Calculated properties

G0W0@ωB97X-D3(BJ)//ωB97X-D3(BJ) predicts that gaseous BMe(OtBu) (name: (tert-butoxo)(methyl)boron) (remark: not checked against measurements) has an ionization energy of occupied level 1, counted from the highest, degenerate levels grouped of 7.2 eV, an ionization energy of occupied level 2, counted from the highest, degenerate levels grouped of 11.3 eV, an ionization energy of occupied level 3, counted from the highest, degenerate levels grouped of 11.8 eV, an ionization energy of occupied level 4, counted from the highest, degenerate levels grouped of 12.4 eV, an ionization energy of occupied level 5, counted from the highest, degenerate levels grouped of 12.7 eV and an ionization energy of occupied level 6, counted from the highest, degenerate levels grouped of 13.0 eV.